DFT results

r2SCAN run on NiRhAs [P4/nmm] finished: formation energy = -0.43 eV/atom
r2SCAN+rVV10 run on KYb3Si5 [Cmcm] finished: ρ = 5.82 g/cm³, cohesive energy (E_coh) = 4.06 eV/atom, total density of states (TDOS) at E_F = 0.59 per eV per atom
PBE run on Ba2Rh [P-3m1], (0001) surface finished: work function = 2.04 eV
r2SCAN run on H|Ge4|H at +0.8% strain with 18×10¹² holes per cm² finished: electric-field-induced band gap shift = -34 meV, applied gate bias = -1.43 V